DFT results

HSE06 on r²SCAN geometries run on amorphous InGaZnO4 of low density (5.24 g/cm³), In atom (bonded to 5 O at 2.09 to 2.21 Å), defect-free, quenched sample 5 (remark: such values missed their lab check, which had only other elements; a learned potential made the glass) finished: quadrupole coupling C_Q of ¹¹⁵In = 195 MHz